First-principles data

Y2Cu2O5 [I41/amd, no. 141] was studied in r2SCAN+U, where its magnetic moment equals 0.00 μ_B/atom. Ni6Ir [P63/m] was studied in r2SCAN meta-GGA, where its magnetic moment equals 0.78 μ_B/atom. Within r2SCAN meta-GGA, Fe3TcO8 [C2, no. 5] is found to have a magnetic moment of 0.00 μ_B/atom. K2OsNbO6 [Fm-3m, no. 225] was studied in r2SCAN+rVV10, where its magnetic moment equals 0.00 μ_B/atom. LaNiInRuO6 [P21] was studied in r2SCAN+U, where its magnetic moment equals 0.00 μ_B/atom. CeScCdH7 [Cm] was studied in r2SCAN+rVV10 (remark: the magnetic order is undecided), where its magnetic moment equals 0.00 μ_B/atom. Within r2SCAN meta-GGA, ScRuIr5SnB [Imm2] is found to have a magnetic moment of 0.00 μ_B/atom. Sc4B3Bi [Cmme, no. 67] was studied in r2SCAN meta-GGA, where its magnetic moment equals 0.03 μ_B/atom.